First-principles data

[ωB97M-V/SMD//B3LYP-D4] second intermediate in the aqueous cleavage of the Si-C bond of SiF3-CH3 (a cluster model of a low-k organosilicate) by water, 4 further explicit waters, in pure water, associative path; at this point: adduct: Wiberg bond order between the central Si and the leaving C = 0.78, IAO-derived charge of the silicon center = 1.90 e, IAO-derived partial atomic charge on the C being displaced = -0.94 e, WBI(Si–O, new bond) = 0.69
[r²SCAN] polar orthorhombic (Pca21) Hf0.5Zr0.5O2 with Mg on 3.12% of the cation sites and compensating vacancies on 1.56% of the O sites, (001) film at 0% biaxial strain, one quasi-random Zr16Hf15MgO63 cell, uniform polarization reversal with the polar and spacer layers swapping roles (remark: not checked against measurements): transition-state energy for polarization switching, relative to the initial polar state = 50.2 meV per formula unit, total energy change on polarization reversal with the dopant configuration frozen = 17.1 meV per formula unit, spontaneous polarization Ps (half the switched charge along c) = 48.4 μC cm⁻²
[RPBE//rev-vdW-DF2] reaction MoF6(g) + 3/2 CH3OH(g) → Mo(s) + 3/2 CO(g) + 6 HF(g) (remark: this method missed its lab check, putting depositions too far uphill): electronic contribution to the reaction energy = 3.28 eV, reaction free energy at 200 °C with each gas at 1 bar = -0.36 eV, reaction free energy at 300 °C with each gas at 1 bar = -1.05 eV, reaction free energy at 400 °C with each gas at 1 bar = -1.75 eV
[harmonic transition-state theory on optB88-vdW//rev-vdW-DF2] reaction of adsorbed ScCl3 with adsorbed Al to form adsorbed ScCl2 and adsorbed AlCl on Al/Sc-terminated Al3Sc(111) (remark: the same calculation in rev-vdW-DF2 missed its lab check on barriers): log10 of the forward rate coefficient in s⁻¹ per surface site at 200 °C, for unit coverages of the reactants = 2.5, log10 of the forward rate coefficient in s⁻¹ per surface site at 300 °C, for unit coverages of the reactants = 4.3, log10 of the forward rate coefficient in s⁻¹ per surface site at 400 °C, for unit coverages of the reactants = 5.6, log10 of the reverse reaction rate per site in s⁻¹ at unit coverages and 300 °C = 10.6
[LAK on r2SCAN geometries] amorphous In-Ga oxide (In:Ga = 1:2), O atom (bonded to 2 In and 2 Ga at 1.90 to 2.23 Å), defect-free, quenched sample 1 (remark: such values missed their lab check; a learned potential made the glass): NQCC C_Q for ¹⁷O = -2.75 MHz
[ωB97M-V//ωB97X-D3(BJ)] gas-phase dissociation BMe(OH)⁻ → B(OH) + CH3⁻ (remark: not checked against measurements): dissociation energy at 0 K = 2.41 eV
[LAK + Landauer transport] Σ5 (110)/(7-10)[001] asymmetric tilt grain boundary in fcc Cu (remark: the same calculation in r2SCAN missed its lab check): specific resistance = 0.215 fΩ m², mean electron reflectivity seen from the (110) grain = 21.6 %, mean electron reflectivity seen from the (7-10) grain = 17.9 %, ballistic Landauer conductance per unit area = 0.9180 ×10¹⁵ S/m²
[TASK] an O vacancy near the interface of amorphous Hf0.5Zr0.5O2 on amorphous SiO2, 3.1 Å into the amorphous SiO2 from interface 1, at a site bonded to 2 Si (remark: one site in one model; a metastable level in HSE06; a nearby site is lower; a lower state of another sort isn't counted; the same calculation in HSE06 missed its lab check): Et − Ev (+1/0), a-Hf0.5Zr0.5O2 = 2.10 eV
[rev-vdW-DF2] Cl adatom on Ir(111) precovered with 5.8 CO per nm², 1.03 nm² cell: Bader net charge Q_ads = -0.34 e, adsorbate-induced work function change = 0.00 eV, highest adsorbate normal-mode frequency (harmonic approximation) = 232 cm^-1
[ωB97X-D3(BJ)] gaseous La(tBu)Cl2⁺, doublet, rearranged, cation of: (tert-butyl)dichlorolanthanum: closest La-C distance = 2.650 angstrom, closest La-Cl distance = 2.531 angstrom
[r²SCAN] carborundum (F-43m), substitutional Sb on the Si site at the (111) extrinsic stacking fault, charge +1: Bader charge of Sb at the site nearest the fault plane = 1.81 e, shortest interatomic distance from Sb at the site adjacent to the fault plane (closest site) = 2.056 angstrom, Bader charge of Sb far from the fault = 1.77 e, dNN(Sb) far from the fault = 2.06 angstrom
[r²SCAN] sinoite (disilicon dinitride oxide), pair made of an oxygen-on-nitrogen antisite defect and a nitrogen monovacancy, charge 0 (remark: such values missed their lab check; the frozen core may make Si's shifts 10 to 20% too large): initial-state Si 2p core-level binding energy shift relative to the pristine crystal for an atom 3.6 Å from the defect center = 0.21 eV
[r2SCAN+rVV10 on rev-vdW-DF2 geometries] SiO2(101) (α-cristobalite, 4.9 single Si-OH/nm²), ordered monolayer of the silanetriol C11H26O3Si (O-H* + R-Si(OH)3 → O-Si(OH)2R* + H2O, R = undecyl), 4.9 molecules per nm², 2 per cell (remark: this kind of calculation missed its lab check; such changes were mostly too negative; the silanes aren't cross-linked): coating-induced vacuum level shift without band bending = -0.07 eV
[harmonic transition-state theory on r2SCAN+rVV10//rev-vdW-DF2] reaction Co(cyclo[CCHCHCHCH])(CO)2* → Co(CO)2* + cyclo[CCHCHCHCH]* on Co/Si-terminated CoSi(100) (remark: the same calculation in rev-vdW-DF2 missed its lab check on barriers; the barrier may be far too high, as the path may not begin at the reactant's lowest pose; only an estimate, as no saddle converged; the slab's lower magnetic state isn't used): log10 of the reverse reaction rate per site in s⁻¹ at unit coverages and 300 °C = 5.7
[HISS] monoclinic HfO2 (P21/c), S on O's site, on the O site with 3 Hf neighbours at a mean 2.08 Å, net spin 1 μB at charge +3 and 0 μB at charge +2 (remark: it has rearranged away from the named sites; one charge is never the lowest (negative U); such values missed their lab check): energy released on relaxing charge state +3 from the equilibrium geometry of charge state +2 to its own = 1.32 eV, dimensionless Huang–Rhys coupling constant S for the defect relaxing in charge state +3 from its charge +2 geometry = 29, effective vibrational energy ħΩ of the charge +3 state along the +3/+2 configuration coordinate = 40 meV, energy released on relaxing charge state +2 from the equilibrium geometry of charge state +3 to its own = 1.72 eV, dimensionless Huang–Rhys coupling constant S for the defect relaxing in charge state +2 from its charge +3 geometry = 52, effective vibrational energy ħΩ of the charge +2 state along the +3/+2 configuration coordinate = 30 meV
[scalar-relativistic PBE0] isolated Cr⁰–Mn⁰ atom pair, lowest electronic state found, relative to the separate atoms (remark: not checked against measurements): interaction energy ΔE_int at 1.8 Å = 1.360 eV, interaction energy ΔE_int at 2 Å = 0.399 eV, interaction energy ΔE_int at 2.2 Å = -0.155 eV
[GGA-PBEsol] Sc5Pt9Si7 (P-6), r2SCAN structure: average Fermi velocity = 2.55 ×10⁵ m/s
[B2GP-PLYP-D3(BJ)//ωB97X-D3(BJ)] gas-phase dissociative electron attachment e⁻ + ZrCl(OMe) → ZrCl⁻ + OCH3 (remark: not checked against measurements; a ground state's spin is unsure; spin-contaminated): minimum energy thermochemically required for the reaction at 0 K = 4.32 eV
[r2SCAN+rVV10] NH adsorbed on the clean m-ZrO2(-111) surface, coverage 0.75 per nm², intact (remark: not checked against measurements): adsorption energy (negative if bound) = -2.39 eV
[scalar-relativistic PBE0] isolated Hf⁰–Os⁰ atom pair, lowest electronic state found, head-on collision, by centre-of-mass energy (remark: not checked against measurements): internuclear separation at closest approach for E = 300 eV = 0.975 angstrom, internuclear separation at closest approach for E = 1000 eV = 0.756 angstrom, internuclear separation at closest approach for E = 3000 eV = 0.576 angstrom
[r2SCAN+rVV10] Si32P4O74 model of phosphosilicate glass with one phosphorus atom per eight silicon atoms, reaction P=O + H2O → P(OH)-OH of one molecule with one P=O bond, at one 1.46 Å bond picked as typical, with the attacked P bonded to 4 O, and the double bond's O to 1 P, at the transition state (remark: the glass is a bond-switching model): net Bader charge of the phosphorus atom under attack = 3.73 e, net Bader charge on the double-bond oxygen = -1.42 e, Bader charge on the O atom of the molecule = -1.27 e, Bader charge of the transferred hydrogen = 0.64 e
[B2GP-PLYP-D3(BJ)//ωB97X-D3(BJ)] gas-phase dissociative ionization e⁻ + HfCpCl → HfCp⁺ + Cl + 2 e⁻ (remark: not checked against measurements; a ground state's spin is unsure): minimum energy thermochemically required for the reaction at 0 K = 11.45 eV
[PBEsol ΔSCF on r2SCAN+rVV10 geometries] clean amorphous InGaZnO4 surface, Zr atom (bonded to 3 N and 5 C, and to O of the surface) of intact adsorbed ZrCp(NMe2)3, coverage 0.86 per nm² (remark: its lab check passed, but had no case like this; one small patch, and a learned potential made the glass; its calibration, in a metal, may not carry over; at best metastable, as a reacted form is lower; less sure for a transition metal in a compound): Zr 3d5/2 binding energy (referenced to the vacuum level of the adsorbate-free surface, calibrated to one measured line) = 186.47 eV
[LAK on r2SCAN geometries] Ga2O3 in the amorphous state, O atom (neighbours Ga at 1.83 Å (which has 4 O), Ga at 1.84 Å (3 O), Ga at 1.92 Å (5 O); 2.9 Å from the defect) at an O vacancy (charge +1; the missing O was bonded to 3 Ga; nearest metals Ga at 1.7 Å, Ga at 2.1 Å, Ga at 2.4 Å, Ga at 3.2 Å and Ga at 3.4 Å) (remark: a learned potential made the glass; this form is never the stable one in HSE06): s-like net spin within the atom's PAW radius = 0.009 electrons, spin-up minus spin-down p occupancy of the atom's PAW sphere = 0.045 electrons
[BEEF-vdW on rev-vdW-DF2 geometries] clean α-Al2O3(0001) surface, ordered monolayer of the carboxylic acid C9H18O2 (R-COOH → RCOO* + H*, R = octyl, H* on a surface anion) (remark: not checked against measurements; a small difference, which magnifies errors): ΔE_rxn per additional molecule for a coverage change from 2.56 to 3.41 nm⁻² (exothermic if negative) = -2.9 eV, ΔE_rxn per additional molecule for a coverage change from 3.41 to 5.11 nm⁻² (exothermic if negative) = -1.7 eV
[r²SCAN] wurtzite zinc(II) oxide (P6_3mc), substitutional vanadium impurity at the zinc site, charge +3: on-site IFC of V (softest axis) = 42.8 eV/Å², on-site force constant of V along the intermediate principal axis = 45.0 eV/Å², V self-force constant along the stiffest principal axis = 45.0 eV/Å²
[optB88-vdW//rev-vdW-DF2] step in which adsorbed CH2C(O)O and adsorbed O react to give adsorbed CHC(O)O and adsorbed OH on Ru(10-11) (remark: not checked against measurements): energy of reaction with all species adsorbed separately = 0.65 eV
[DD-r2SCAN] zinc blende ZnS (F-43m), sulfur monovacancy, in its lowest form at each charge (remark: not checked against measurements): relaxation volume (charge state -1, electron reservoir at the VBM) = -23.7 Å³, relaxation volume in charge state -1 with the Fermi level at the conduction band minimum = -33.6 Å³, biaxial strain coefficient of the defect formation energy ((001) plane, tensile positive), lowest value over all orientations, charge state -1, Fermi energy at the valence-band edge = 56 meV/%, maximum dE_f/dε over defect orientations for biaxial tensile strain in the (001) plane, q = -1, EF at the VBM = 172 meV/%, dE_f/dε for uniaxial stress ∥ [110] (ε > 0 in tension, q = -1, EF = E_VBM, min. over orientations) = 29 meV/%, strain coefficient of the formation energy (tension positive) for uniaxial loading along [110] with free lateral relaxation, most positive over orientations, charge -1, Fermi level at EV = 88 meV/%
[transition-state theory on HSE06-D3(BJ)//r2SCAN+rVV10] amorphous Si3N4 with 4.3 NH2 and 4.3 NH per nm², MoCl5 adsorbed on a full inhibitor layer of hexafluoroacetylacetone (enol) (bound by Hhfac + NH2* → C5HO2F6* + NH3; 1.7 per nm²), less one molecule per cell,, 1.16 nm² cell, gas at 10 Pa (remark: not checked against measurements; one patch of a glass that a learned potential made; the slab has a lower form; with estimated vibrations): log10 of the fractional coverage of physisorbed or chemisorbed intact molecules in equilibrium with the gas at 400 °C, not counting reactions = -3.0
[PBE0-D3(BJ)] gaseous ZnCl(NHEt): permanent electric dipole moment = 2.63 D, highest occupied molecular orbital (HOMO) energy = -6.53 eV, calculated energy difference between the LUMO and the HOMO = 5.72 eV, zero-point vibrational correction = 218.2 kJ/mol, standard absolute molar entropy, 298 K = 367 J/(mol K), strongest IR band position (harmonic) = 2984 cm^-1
[ωB97M-V//r2SCAN+rVV10] Si(110)-H surface, reaction BH3(g) + H* → BH2* + H2(g) (exchange with a surface group; the two bonds swap partners) at a surface Si atom, 1.25 nm² cell (remark: not checked against measurements): adsorption energy of the reactant before it reacts (negative values mean binding) = -0.64 eV, reaction energy from separated reactants to separated products = 0.20 eV, ΔE_rxn from the separated reactants to the adsorbed products, prior to desorption = 0.15 eV, desorption energy of the gaseous product = 0.05 eV
[RPBE//rev-vdW-DF2] formation of Ta(CH3OH)(CH3O)2N* from Ta(CH3O)3(NH)* on the N-terminated (10-11) facet of ε-phase TaN (remark: this method puts whole depositions too far uphill): energy of reaction with all species adsorbed separately = 0.62 eV